PrNiIn in P-62m by r²SCAN → bulk modulus 82 GPa
BaCaNi2Si2 in P4mm, tetragonal by r2SCAN+rVV10 → bulk modulus 31 GPa